Calculated properties

Calculations on Ti2V2CN [C2/m] (+0.5% biaxial strain in the (001) plane) with r²SCAN yield a density of states within about 0.4 eV of the Fermi level of 0.607 states/eV per atom, an energy relative to the unstrained cell of 0.816 meV/atom and a mean in-plane stress, positive in tension of 2.341 GPa.
With r²SCAN, we obtain for AlGa$_2$ScN$_4$ [P$\bar{4}$2m, tetragonal] a bulk modulus of 183 GPa.
With r²SCAN, we obtain for rock-salt niobium mononitride a density of states within about 0.2 eV of the Fermi level of 0.462 states/eV per atom.
With GGA-PBEsol, we obtain for Zn$_4$S$_3$O [P3m1, trigonal] (+2% biaxial strain in the (0001) plane) a strain normal to the (0001) plane of -1.469 %.
Calculations on Ga$_2$Cs$_2$SO$_3$ [R$\bar{3}$m, rhombohedral] with LDA yield a lowest optical phonon at the zone centre (negative if imaginary) of -167.1 cm⁻¹.
Calculations on ordered Hf$_{0.5}$Zr$_{0.5}$O$_2$ [Pc, monoclinic] (+1.5% biaxial strain in the (100) plane, other dimensions held) with PET-OMAD-S (machine-learned potential) yield an energy relative to the unstrained cell of 7.452 meV/atom and a mean in-plane stress, positive in tension of 6.736 GPa.
Calculations on HfSiC$_2$ [P3m1, trigonal] with HSE03 yield a calculated band gap of 1.65 eV.
Calculations on BAl3N2P2 [Pm] with GGA-PBE yield a bulk modulus of 136 GPa.